crystal	symmetry	case	theory	remark	result
Zr2AgAl2	P4/mbm	-	LDA	-	calculated band gap 0.00 eV
LaCN2I	P21/m	-	PET-OMAD-S (machine-learned potential)	-	lowest optical phonon at the zone centre (negative if imaginary) 65.68 cm⁻¹
NaAgF2	P63/mmc	-	HSE06+BSE	-	binding energy of the lowest direct exciton 1.521 eV
MgCd2Zn2Te5	I-4m2	-	PBEsol	doubtful	static dielectric constant 10.9
BeZnTe2	P-4m2	-	DD-r²SCANH	-	calculated band gap 2.70 eV
Cs2TiSe3	Cmcm	biaxially strained by -1% in the (010) plane	r2SCAN	-	calculated smallest direct gap 1.147 eV
In2GaAl2Sb5	Imm2	-	r2SCAN	-	lowest optical phonon at the zone centre (negative if imaginary) 38.58 cm⁻¹; mean lattice thermal conductivity at 300 K 14.69 W/(m K); mean lattice thermal conductivity at 300 K with a single isotope of each element 14.83 W/(m K)
hafnium germanate (HfGeO4)	I41/amd	-	B1WC	-	calculated band gap 5.92 eV
cubic distrontium silicide	Fm-3m	biaxially strained by -0.8% in the (001) plane	CHGNet 0.3.0 (machine-learned potential)	-	energy relative to the unstrained cell 0.874 meV/atom; mean in-plane stress, positive in tension -0.463 GPa
BaSr2AlO	P4/mmm	-	HSE06	-	density of states within about 0.2 eV of the Fermi level 0.737 states/eV per atom; elastic constant C11 48.24 GPa; elastic constant C12 49.53 GPa; elastic constant C13 19.37 GPa; elastic constant C33 68.55 GPa; elastic constant C44 29.30 GPa
NiCu4	I4/m	-	mBEEF	-	formation energy 0.02 eV per atom
TlK4CuO2S	P4/mmm	-	LDA	-	calculated band gap 1.32 eV
Ag2NaAsSe4	I-4	-	HSE06	doubtful	hole mass (harmonic mean over directions) 1.231 m_e
BaPdH2	R-3m	-	PBEsol	-	lowest optical phonon at the zone centre (negative if imaginary) 63.92 cm⁻¹
H4SnP2F2	C2/m	-	r²SCAN+D3(BJ)	-	mean electron effective mass 0.30 electron masses
MnCuGa	P63/mmc	+2.4% (11-20) biaxial strain, out-of-plane dimension fixed	PBEsol	-	lowest optical phonon at the zone centre (negative if imaginary) 67.58 cm⁻¹